Computed values

When CoSnS (space group P21/c, No. 14) is calculated with DFT-r2SCAN, the formation energy is -0.35 eV/atom.

When LaPd4Zn8 (space group I4/mmm, No. 139) is calculated with DFT-r2SCAN, the absorption of a small sphere in water (400 to 700 nm) is 23 μm²/μm³ and the absorption of a small sphere in water (700 to 1350 nm) is 3.7 μm²/μm³.

When SrCuF6 (space group R-3m, No. 166) is calculated with DFT-r2SCAN, the colour CIELAB (L*) is 47, the colour CIELAB (a*) is -4, the colour CIELAB (b*) is -7 and the colour CIELAB (C*) is 8.

We ran DFT-r2SCAN on Ba2AgZn (space group P4/mmm, No. 123) and found that its wavelength (dip in reflectance) is 590 nm and its reflectance (dip in reflectance) is 31 %.